Calculated properties

Formula & Symmetry & Case & Functional & Remark & net μ$_{spin}$ per cell [μ_B] & Maximum atom-resolved spin moment [μ_B] \\
\hline
Sr2AlNbO6 & Fm-3m & Mn substituting for Nb, 1 in 4 & r²SCAN & doubtful: the moment doesn't fit the electron count, so bands are partly filled on this k-mesh & 3.333 & 2.764 \\